uncovered Re(0001) surface, reaction NH3 → NH2* + H* (dissociative adsorption), surface supercell of 1.05 nm² by transition-state theory on rev-vdW-DF2//r2SCAN+rVV10 (remark: r2SCAN+rVV10 missed its lab check on barriers) → log10 of the gas-surface reaction rate in s⁻¹ per free site at a reactant gas pressure of 1 Torr and 300 °C 2.7, log10 of the gas-surface reaction rate in s⁻¹ per free site at a reactant gas pressure of 1 Torr and 400 °C 2.7, log10 of the surface reaction rate constant in s⁻¹, starting from the adsorbed state, at 100 °C -0.5, log10 of the surface reaction rate constant in s⁻¹, starting from the adsorbed state, at 200 °C 2.3, log10 of the surface reaction rate constant in s⁻¹, starting from the adsorbed state, at 300 °C 4.1, log10 of the surface reaction rate constant in s⁻¹, starting from the adsorbed state, at 400 °C 5.4
mixed OH- and H-terminated Ge(100)-(2×1), one of each on every dimer, OH all on one side of the dimer row, reaction O-H* + InMe3 → O-InMe2* + CH4 (first ligand exchange), surface supercell of 1.28 nm² by transition-state theory on RPBE//r2SCAN+rVV10 (remark: r2SCAN+rVV10 missed its lab check on barriers) → log10 of the gas-surface reaction rate in s⁻¹ per free site at a reactant gas pressure of 1 Torr and 100 °C -8.3, log10 of the gas-surface reaction rate in s⁻¹ per free site at a reactant gas pressure of 1 Torr and 200 °C -6.7, log10 of the gas-surface reaction rate in s⁻¹ per free site at a reactant gas pressure of 1 Torr and 300 °C -5.6, log10 of the gas-surface reaction rate in s⁻¹ per free site at a reactant gas pressure of 1 Torr and 400 °C -4.8
β-Si3N4(0001) with respective NH2 and NH surface densities of 6.0 and 6.0 nm⁻², reaction N-H* + SiHMe3 → N-SiMe3* + H2 (first ligand exchange), simulation cell of area 1.50 nm² by transition-state theory on r2SCAN+rVV10 (remark: this method missed its lab check on barriers) → log10 of the pseudo-first-order rate constant (s⁻¹) for reaction of a free site with the gas at 1 Torr and 100 °C -18.6, log10 of the pseudo-first-order rate constant (s⁻¹) for reaction of a free site with the gas at 1 Torr and 200 °C -14.6, log10 of the pseudo-first-order rate constant (s⁻¹) for reaction of a free site with the gas at 1 Torr and 300 °C -12.0, log10 of the pseudo-first-order rate constant (s⁻¹) for reaction of a free site with the gas at 1 Torr and 400 °C -10.2, base-10 logarithm of the forward reaction rate constant (s⁻¹) from the adsorbed complex at 100 °C -11.2, base-10 logarithm of the forward reaction rate constant (s⁻¹) from the adsorbed complex at 200 °C -6.4
otherwise hydrogen-covered (000-1) face of 4H-SiC with bilayer steps, reaction H(g) + CH3* → CH4(g) (abstraction by a radical) at a surface Si atom at a step's edge, neighbouring Si site occupied by H, cell area 2.62 nm² by transition-state theory on RPBE//r2SCAN+rVV10 (remark: r2SCAN+rVV10 missed its lab check on barriers) → log10 of the gas-surface reaction rate in s⁻¹ per free site at a reactant gas pressure of 1 Torr and 1100 °C 2.8, log10 of the gas-surface reaction rate in s⁻¹ per free site at a reactant gas pressure of 1 Torr and 1350 °C 3.3, log10 of the gas-surface reaction rate in s⁻¹ per free site at a reactant gas pressure of 1 Torr and 1600 °C 3.6
hydroxylated wurtzite ZnO(0001) with 5.6 bridging OH/nm², reaction O-SnMe(NMe2)2* + H2O → O-SnMe(NMe2)(OH)* + HNMe2 (co-reactant's ligand exchange; following O-H* + SnMe(NMe2)3 → O-SnMe(NMe2)2* + HNMe2; the grafted Sn is bonded to one O and one OH of the surface), surface supercell of 1.08 nm² by transition-state theory on rev-vdW-DF2//r2SCAN+rVV10 (remark: r2SCAN+rVV10 missed its lab check on barriers; a barrierless path may exist; a higher saddle may lie on the way; the polar slab has an unscreened field; the reference surface relaxed to a lower form; the surface rearranged as it relaxed) → log10 of the gas-surface reaction rate in s⁻¹ per free site at a reactant gas pressure of 1 Torr and 400 °C 4.7, log10(k/s⁻¹) from an intermediate at 100 °C -3.8, log10(k/s⁻¹) from an intermediate at 200 °C -0.1, log10(k/s⁻¹) from an intermediate at 300 °C 2.3, log10(k/s⁻¹) from an intermediate at 400 °C 4.1
clean silicon (001) surface with the 2×1 reconstruction, reaction H2O(g) → OH* + H* (dissociative adsorption) at facing atoms of two dimer rows (bare Si and bare Si), simulation cell of area 2.36 nm² by transition-state theory on RPBE//r2SCAN+rVV10 (remark: r2SCAN+rVV10 missed its lab check on barriers; a state with two lone dangling bonds may have a lower, spin-polarized form) → log10 of the pseudo-first-order rate constant (s⁻¹) for reaction of a free site with the gas at 1 Torr and 400 °C 0.3, log10 of the pseudo-first-order rate constant (s⁻¹) for reaction of a free site with the gas at 1 Torr and 600 °C 0.8, log10 of the pseudo-first-order rate constant (s⁻¹) for reaction of a free site with the gas at 1 Torr and 800 °C 1.2, log10 of the pseudo-first-order rate constant (s⁻¹) for reaction of a free site with the gas at 1 Torr and 1000 °C 1.5, base-10 logarithm of the forward reaction rate constant (s⁻¹) from the adsorbed complex at 400 °C 8.0, base-10 logarithm of the forward reaction rate constant (s⁻¹) from the adsorbed complex at 600 °C 9.1
bare bixbyite In2O3(111), etch step CF3I(g) → CF3 (on 1 O) + I (on 3 In) (CF3I breaking its C-I bond), 1.78 nm² cell by transition-state theory on HSE06-D3(BJ)//r2SCAN+rVV10 (remark: not checked against measurements) → log₁₀[r(1 Torr, 250 °C)/s⁻¹] for reaction from the gas phase (r per free site) -6.1, log₁₀[r(1 Torr, 600 °C)/s⁻¹] for reaction from the gas phase (r per free site) -2.9, log10 k (k in s⁻¹, reaction from the adsorbed state, 25 °C) -13.9, log10 k (k in s⁻¹, reaction from the adsorbed state, 250 °C) -2.5, log10 k (k in s⁻¹, reaction from the adsorbed state, 600 °C) 3.6
clean In0.5Ga0.5As (110), reaction AsH3(g) → AsH2* + H* (dissociative adsorption; AsH2 goes to the Ga atom and H to the As atom) at two bonded surface atoms (bare Ga and bare As), surface supercell of 1.46 nm² by transition-state theory on RPBE//r2SCAN+rVV10 (remark: r2SCAN+rVV10 missed its lab check on barriers; one random arrangement of the alloy) → log10 of the gas-surface reaction rate in s⁻¹ per free site at a reactant gas pressure of 1 Torr and 400 °C -5.0, log10 of the gas-surface reaction rate in s⁻¹ per free site at a reactant gas pressure of 1 Torr and 550 °C -3.5, log10 of the gas-surface reaction rate in s⁻¹ per free site at a reactant gas pressure of 1 Torr and 700 °C -2.4
α-cristobalite SiO2(101) with 4.9 F per nm², ligand transfer F* + B(CH3)3 → CH3* + BF(CH3)2, which hands CH3 to a top Si atom (originally bonded to 3 O and 1 F), 1.63 nm² cell by transition-state theory on HSE06-D3(BJ)//r2SCAN+rVV10 (remark: r2SCAN+rVV10 missed its lab check on barriers) → log10 of the rate of passing over the activation barrier in s⁻¹ per available site, gas reactant at 1 Torr, 150 °C -19.8, log10 of the rate of passing over the activation barrier in s⁻¹ per available site, gas reactant at 1 Torr, 250 °C -16.2, log10 of the rate of passing over the activation barrier in s⁻¹ per available site, gas reactant at 1 Torr, 350 °C -13.7, log10 of the surface reaction rate constant in s⁻¹ at 150 °C, from the adsorbed state -11.7, log10 of the surface reaction rate constant in s⁻¹ at 250 °C, from the adsorbed state -7.6, log10 of the surface reaction rate constant in s⁻¹ at 350 °C, from the adsorbed state -4.7
monoclinic ZrO2(-111) with a hydroxylated surface: terminal OH 2.3 nm⁻², bridging OH 2.3 nm⁻², H2O 2.3 nm⁻², reaction O-H* + InMe3 → O-InMe2* + CH4 (first ligand exchange), surface supercell of 1.33 nm² by transition-state theory on rev-vdW-DF2//r2SCAN+rVV10 (remark: r2SCAN+rVV10 missed its lab check on barriers) → log10 of the gas-surface reaction rate in s⁻¹ per free site at a reactant gas pressure of 1 Torr and 100 °C 3.1, log10 of the gas-surface reaction rate in s⁻¹ per free site at a reactant gas pressure of 1 Torr and 200 °C 2.3, log10 of the gas-surface reaction rate in s⁻¹ per free site at a reactant gas pressure of 1 Torr and 300 °C 1.8, log10 of the gas-surface reaction rate in s⁻¹ per free site at a reactant gas pressure of 1 Torr and 400 °C 1.5
Cl/Ge(001)-(2×1), reaction SiH4(g) + Cl* → SiH3* + HCl(g) (exchange with a surface group; the two bonds swap partners) at a surface Sn atom next to Ge, surface supercell of 2.56 nm² by transition-state theory on HSE06-D3(BJ)//r2SCAN+rVV10 (remark: not checked against measurements) → log10 of the gas-surface reaction rate in s⁻¹ per free site at a reactant gas pressure of 1 Torr and 300 °C -9.1, log10 of the gas-surface reaction rate in s⁻¹ per free site at a reactant gas pressure of 1 Torr and 400 °C -7.3, log10 of the gas-surface reaction rate in s⁻¹ per free site at a reactant gas pressure of 1 Torr and 500 °C -5.9, log10 of the surface reaction rate constant in s⁻¹, starting from the adsorbed state, at 300 °C -1.4, log10 of the surface reaction rate constant in s⁻¹, starting from the adsorbed state, at 400 °C 0.7
GaF3(01-12) + 1 GaF3 unit, ligand transfer F* + SiCl4 → Cl* + SiFCl3, which hands Cl to the added Ga atom (originally bonded to 6 F), cell area 2.01 nm² by transition-state theory on rev-vdW-DF2//r2SCAN+rVV10 (remark: r2SCAN+rVV10 missed its lab check on barriers; the barrier may be largely the molecule's release from another site) → log10 of the rate of passing over the activation barrier in s⁻¹ per available site, gas reactant at 1 Torr, 150 °C -1.6, log10 of the rate of passing over the activation barrier in s⁻¹ per available site, gas reactant at 1 Torr, 250 °C -1.1, log10 of the rate of passing over the activation barrier in s⁻¹ per available site, gas reactant at 1 Torr, 350 °C -0.7, log10 of the surface reaction rate constant in s⁻¹ at 150 °C, from the adsorbed state 4.5, log10 of the surface reaction rate constant in s⁻¹ at 250 °C, from the adsorbed state 6.1, log10 of the surface reaction rate constant in s⁻¹ at 350 °C, from the adsorbed state 7.1
bare GaAs(110), etch step SOCl2(g) → Cl (on 1 Ga) + SOCl (on 1 As) (SOCl2 breaking its S-Cl bond), 1.35 nm² cell by transition-state theory on r2SCAN+rVV10 (remark: not checked against measurements; a lower path may exist) → log₁₀[r(1 Torr, 600 °C)/s⁻¹] for reaction from the gas phase (r per free site) 3.7, log10 k (k in s⁻¹, reaction from the adsorbed state, 25 °C) 10.7, log10 k (k in s⁻¹, reaction from the adsorbed state, 250 °C) 11.5, log10 k (k in s⁻¹, reaction from the adsorbed state, 600 °C) 11.8
H-covered diamond(110), reaction NH2(g) + H* → NH3(g) (abstraction by a radical) at a surface C atom, 1.07 nm² cell by transition-state theory on HSE06-D3(BJ)//r2SCAN+rVV10 with a CCSD(T) cluster correction (remark: r2SCAN+rVV10 missed its lab check on barriers) → log10 of the gas-surface reaction rate in s⁻¹ per free site at a reactant gas pressure of 1 Torr and 700 °C 2.4, log10 of the gas-surface reaction rate in s⁻¹ per free site at a reactant gas pressure of 1 Torr and 900 °C 2.7, log10 of the gas-surface reaction rate in s⁻¹ per free site at a reactant gas pressure of 1 Torr and 1100 °C 2.9
TiN(111) where the next N layer is entirely NH, reaction N-H* + AlMe3 → N-AlMe2* + CH4 (first ligand exchange), surface supercell of 0.93 nm² by transition-state theory on RPBE//r2SCAN+rVV10 (remark: r2SCAN+rVV10 missed its lab check on barriers) → log10 of the gas-surface reaction rate in s⁻¹ per free site at a reactant gas pressure of 1 Torr and 100 °C -15.6, log10 of the gas-surface reaction rate in s⁻¹ per free site at a reactant gas pressure of 1 Torr and 200 °C -12.7, log10 of the gas-surface reaction rate in s⁻¹ per free site at a reactant gas pressure of 1 Torr and 300 °C -10.8, log10 of the gas-surface reaction rate in s⁻¹ per free site at a reactant gas pressure of 1 Torr and 400 °C -9.4
(01-12)-oriented InF3 surface, ligand transfer F* + HI → I* + HF, which hands I to a top In atom (originally bonded to 6 F), cell area 1.17 nm² by transition-state theory on RPBE//r2SCAN+rVV10 (remark: r2SCAN+rVV10 missed its lab check on barriers) → log10 of the rate of passing over the activation barrier in s⁻¹ per available site, gas reactant at 1 Torr, 150 °C -0.7, log10 of the rate of passing over the activation barrier in s⁻¹ per available site, gas reactant at 1 Torr, 250 °C 0.1, log10 of the rate of passing over the activation barrier in s⁻¹ per available site, gas reactant at 1 Torr, 350 °C 0.6
amorphous form of HfOF2, ligand transfer F* + SiHCl(CH3)2 → Cl* + SiHF(CH3)2, which hands Cl to a top Hf atom (originally bonded to 6 F), cell area 1.39 nm² by transition-state theory on rev-vdW-DF2//r2SCAN+rVV10 (remark: r2SCAN+rVV10 missed its lab check on barriers; a higher saddle may lie on the way; one site of one small amorphous model; the barrier may be largely the molecule's release from another site) → log10 of the rate of passing over the activation barrier in s⁻¹ per available site, gas reactant at 1 Torr, 150 °C -2.8, log10 of the rate of passing over the activation barrier in s⁻¹ per available site, gas reactant at 1 Torr, 250 °C -2.2, log10 of the rate of passing over the activation barrier in s⁻¹ per available site, gas reactant at 1 Torr, 350 °C -1.8, log10 of the surface reaction rate constant in s⁻¹ at 150 °C, from the adsorbed state 1.4, log10 of the surface reaction rate constant in s⁻¹ at 250 °C, from the adsorbed state 3.4, log10 of the surface reaction rate constant in s⁻¹ at 350 °C, from the adsorbed state 4.8
(2×2) reconstruction of clean InAs(111)B, reaction SiH4(g) → SiH3* + H* (dissociative adsorption) at two atoms of one trimer (bare As and bare As), surface supercell of 1.92 nm² by transition-state theory on rev-vdW-DF2//r2SCAN+rVV10 (remark: r2SCAN+rVV10 missed its lab check on barriers) → log10 of the gas-surface reaction rate in s⁻¹ per free site at a reactant gas pressure of 1 Torr and 400 °C -8.8, log10 of the gas-surface reaction rate in s⁻¹ per free site at a reactant gas pressure of 1 Torr and 550 °C -6.6, log10 of the gas-surface reaction rate in s⁻¹ per free site at a reactant gas pressure of 1 Torr and 700 °C -5.0, log10 of the surface reaction rate constant in s⁻¹, starting from the adsorbed state, at 400 °C -1.7, log10 of the surface reaction rate constant in s⁻¹, starting from the adsorbed state, at 550 °C 0.8
hydroxylated rutile SnO2(110), with 4.7 terminal OH and 4.7 bridging OH per nm², reaction O-H* + InMe3 → O-InMe2* + CH4 (first ligand exchange), 1.29 nm² cell by transition-state theory on RPBE//r2SCAN+rVV10 (remark: r2SCAN+rVV10 missed its lab check on barriers; other bonds change too; sensitive to the slab's thickness) → log10 of the gas-surface reaction rate in s⁻¹ per free site at a reactant gas pressure of 1 Torr and 100 °C -9.8, log10 of the gas-surface reaction rate in s⁻¹ per free site at a reactant gas pressure of 1 Torr and 200 °C -8.0, log10 of the gas-surface reaction rate in s⁻¹ per free site at a reactant gas pressure of 1 Torr and 300 °C -6.8, log10 of the gas-surface reaction rate in s⁻¹ per free site at a reactant gas pressure of 1 Torr and 400 °C -5.9
GaN(10-10) with each surface Ga terminated by one F and each surface N by one H, etch step *GaF + *NH + HCl(g) → *GaF-Cl + *NH-H (HCl splitting its H-Cl bond over GaF and NH), in-plane cell area of 0.99 nm² by transition-state theory on HSE06-D3(BJ)//r2SCAN+rVV10 (remark: not checked against measurements) → log₁₀[r(1 Torr, 25 °C)/s⁻¹] for reaction from the gas phase (r per free site) -23.5, log₁₀[r(1 Torr, 250 °C)/s⁻¹] for reaction from the gas phase (r per free site) -12.5, log₁₀[r(1 Torr, 600 °C)/s⁻¹] for reaction from the gas phase (r per free site) -6.5, log10 k (k in s⁻¹, reaction from the adsorbed state, 25 °C) -21.7, log10 k (k in s⁻¹, reaction from the adsorbed state, 250 °C) -7.6, log10 k (k in s⁻¹, reaction from the adsorbed state, 600 °C) -0.1
H/InN(0001), with the reaction site excluded from the H coverage, reaction GaCl(g) + NH2* → NH(GaHCl)* (insertion in a surface bond) at a surface In atom, H adatoms at 0.75 per surface atom, one of them on an adjacent In, 1.30 nm² cell by transition-state theory on rev-vdW-DF2//r2SCAN+rVV10 (remark: not checked against measurements; other bonds change too; the surface rearranged as it relaxed) → log10 of the gas-surface reaction rate in s⁻¹ per free site at a reactant gas pressure of 1 Torr and 400 °C -6.0, log10 of the gas-surface reaction rate in s⁻¹ per free site at a reactant gas pressure of 1 Torr and 550 °C -4.5, log10 of the gas-surface reaction rate in s⁻¹ per free site at a reactant gas pressure of 1 Torr and 700 °C -3.3
hydroxylated α-Al2O3(0001), with 5.1 terminal OH and 5.1 bridging OH per nm², reaction O-H* + WF6 → O-WF5* + HF (first ligand exchange), simulation cell of area 1.37 nm² by transition-state theory on r2SCAN+rVV10 (remark: this method missed its lab check on barriers; a lower path may exist) → log10 of the pseudo-first-order rate constant (s⁻¹) for reaction of a free site with the gas at 1 Torr and 200 °C 3.0, log10 of the pseudo-first-order rate constant (s⁻¹) for reaction of a free site with the gas at 1 Torr and 300 °C 2.6, log10 of the pseudo-first-order rate constant (s⁻¹) for reaction of a free site with the gas at 1 Torr and 400 °C 2.4, base-10 logarithm of the forward reaction rate constant (s⁻¹) from the adsorbed complex at 100 °C 3.0, base-10 logarithm of the forward reaction rate constant (s⁻¹) from the adsorbed complex at 200 °C 5.1, base-10 logarithm of the forward reaction rate constant (s⁻¹) from the adsorbed complex at 300 °C 6.5
clean GaAs (110), reaction AsH3(g) → AsH2* + H* (dissociative adsorption; AsH2 goes to the Ga atom and H to the Bi atom) at two bonded surface atoms (bare Ga and bare Bi), surface supercell of 1.35 nm² by transition-state theory on RPBE//r2SCAN+rVV10 (remark: r2SCAN+rVV10 missed its lab check on barriers) → log10 of the gas-surface reaction rate in s⁻¹ per free site at a reactant gas pressure of 1 Torr and 400 °C -4.8, log10 of the gas-surface reaction rate in s⁻¹ per free site at a reactant gas pressure of 1 Torr and 550 °C -3.4, log10 of the gas-surface reaction rate in s⁻¹ per free site at a reactant gas pressure of 1 Torr and 700 °C -2.3
clean, fully strained Si0.5Ge0.5(001)-2×1, lattice-matched in plane to Si (strain −2.0%), reaction PH3(g) → PH2* + H* (dissociative adsorption; PH2 goes to the Si atom and H to the Ge atom) at the two atoms of one dimer (bare Si and bare Ge), surface supercell of 2.36 nm² by transition-state theory on HSE06-D3(BJ)//r2SCAN+rVV10 (remark: r2SCAN+rVV10 missed its lab check on barriers; one random arrangement of the alloy) → log10 of the gas-surface reaction rate in s⁻¹ per free site at a reactant gas pressure of 1 Torr and 400 °C 4.8, log10 of the gas-surface reaction rate in s⁻¹ per free site at a reactant gas pressure of 1 Torr and 600 °C 4.3, log10 of the gas-surface reaction rate in s⁻¹ per free site at a reactant gas pressure of 1 Torr and 800 °C 3.9, log10 of the gas-surface reaction rate in s⁻¹ per free site at a reactant gas pressure of 1 Torr and 1000 °C 3.8, log10 of the surface reaction rate constant in s⁻¹, starting from the adsorbed state, at 400 °C 5.7, log10 of the surface reaction rate constant in s⁻¹, starting from the adsorbed state, at 600 °C 7.2
clean AlN(10-10), reaction PH3(g) → PH2* + H* (dissociative adsorption; PH2 goes to the Al atom and H to the N atom) at two bonded surface atoms (bare Al and bare N), 1.23 nm² cell by transition-state theory on r2SCAN+rVV10 (remark: this method missed its lab check on barriers) → log10 of the pseudo-first-order rate constant (s⁻¹) for reaction of a free site with the gas at 1 Torr and 1100 °C 3.8, log10 of the pseudo-first-order rate constant (s⁻¹) for reaction of a free site with the gas at 1 Torr and 1350 °C 3.8, log10 of the pseudo-first-order rate constant (s⁻¹) for reaction of a free site with the gas at 1 Torr and 1600 °C 3.7, base-10 logarithm of the forward reaction rate constant (s⁻¹) from the adsorbed complex at 1100 °C 10.2, base-10 logarithm of the forward reaction rate constant (s⁻¹) from the adsorbed complex at 1350 °C 10.7, base-10 logarithm of the forward reaction rate constant (s⁻¹) from the adsorbed complex at 1600 °C 11.0
fluorinated (-111)-oriented slab of monoclinic HfO2 with 18.3 × 10¹⁴ fluorine atoms per cm², ligand transfer F* + Al(CH3)3 → CH3* + AlF(CH3)2, which hands CH3 to a top Hf atom (originally bonded to 5 F and 3 O; already with 1 CH3 in place of as many F), cell area 1.31 nm² by transition-state theory on ωB97M-V//r2SCAN+rVV10 (remark: r2SCAN+rVV10 missed its lab check on barriers; a higher saddle may lie on the way; a surface atom is also pulled from its site; the products lie above the transition state; the starting surface has a lower form; the surface is metastable, as it has a lower form) → log10 of the rate of passing over the activation barrier in s⁻¹ per available site, gas reactant at 1 Torr, 150 °C -3.2, log10 of the rate of passing over the activation barrier in s⁻¹ per available site, gas reactant at 1 Torr, 250 °C -2.8, log10 of the rate of passing over the activation barrier in s⁻¹ per available site, gas reactant at 1 Torr, 350 °C -2.5, log10 of the surface reaction rate constant in s⁻¹ at 150 °C, from the adsorbed state 0.3, log10 of the surface reaction rate constant in s⁻¹ at 250 °C, from the adsorbed state 2.4, log10 of the surface reaction rate constant in s⁻¹ at 350 °C, from the adsorbed state 3.8
(100) ScF3 at the fivefold site, ligand transfer F* + SOCl2 → Cl* + SOFCl, which hands Cl to a top Sc atom (originally bonded to 5 F), cell area 1.62 nm² by transition-state theory on rev-vdW-DF2//r2SCAN+rVV10 (remark: r2SCAN+rVV10 missed its lab check on barriers; a lower path may exist; the products lie above the transition state) → log10 of the rate of passing over the activation barrier in s⁻¹ per available site, gas reactant at 1 Torr, 150 °C 1.4, log10 of the rate of passing over the activation barrier in s⁻¹ per available site, gas reactant at 1 Torr, 250 °C 1.2, log10 of the rate of passing over the activation barrier in s⁻¹ per available site, gas reactant at 1 Torr, 350 °C 1.0, log10 of the surface reaction rate constant in s⁻¹ at 150 °C, from the adsorbed state 2.8, log10 of the surface reaction rate constant in s⁻¹ at 250 °C, from the adsorbed state 4.7, log10 of the surface reaction rate constant in s⁻¹ at 350 °C, from the adsorbed state 5.9